- α-cristobalite SiO2(101) with 4.9 single silanols per nm², surface O atom (bonded to Si, and to S of the adsorbate; 1.2 Å below the adsorbate-free surface's top heavy atom) beside adsorbed atomic S, coverage 0.61 per nm²: r2SCAN ΔSCF on r2SCAN+rVV10 geometries (remark: its lab check passed, but had no case like this; at best metastable, as a reacted form is lower; a bond of the surface opens) O 1s core-level binding energy (CLBE, from the surface's pre-adsorption vacuum level, aligned to one measured peak) 538.10 eV, binding energy offset of the oxygen 1s photoemission peak from the substrate's own peak 0.13 eV, initial-state contribution to the substrate-referenced oxygen 1s binding-energy shift 0.50 eV, final-state (screening) contribution to the O 1s binding energy shift from the substrate line -0.37 eV
- bare monoclinic HfO2(-111), surface O atom (bonded to 3 Hf, and to Mo of the adsorbate; 1.0 Å below the adsorbate-free surface's top heavy atom) beside intact adsorbed MoO2Cl2, coverage 0.76 per nm²: PBEsol ΔSCF on r2SCAN+rVV10 geometries (remark: its lab check passed, but had no case like this) O 1s core-level binding energy (CLBE, from the surface's pre-adsorption vacuum level, aligned to one measured peak) 535.21 eV, binding energy offset of the oxygen 1s photoemission peak from the substrate's own peak -0.45 eV